First-principles data

* BiCu2LiS4 (I-42m), +1.5% (001) biaxial strain: DFT (PBEsol) (remark: without LO-TO splitting) highest Γ-point phonon frequency 401 1/cm
* RuCr3 (Immm): SevenNet-l3i5 (machine-learned potential) frequency of the lowest Γ-point optical mode (negative values denote imaginary frequencies) 102.0 1/cm
* ZnCuAu (P3m1): MACE-MPA-0 (machine-learned potential) C44 24.65 GPa, ν (Hill average) 0.399, longitudinal wave speed cL in a polycrystal 3.586 km/s, transverse sound velocity vt of the polycrystalline aggregate 1.469 km/s, ΘD (elastic) 201.3 K
* Al6PdCa (P4/mmm): DFT (LDA) formation energy per atom -0.41 eV/atom
* Mo2S2SeTe (Cm), +1% (100) biaxial strain: rVV10 mean atomic volume 21.3 A^3/atom
* V2CP2 (C2/m): r2SCAN+D3(BJ) frequency of the lowest Γ-point optical mode (negative values denote imaginary frequencies) 155.7 1/cm
* Ti2Au2Cu2InAl (P-4m2): PET-OMat-S (machine-learned potential) formation energy per atom -0.29 eV/atom
* Zn4MgSSe4 (R3m): GAM mean atomic volume 24.5 A^3/atom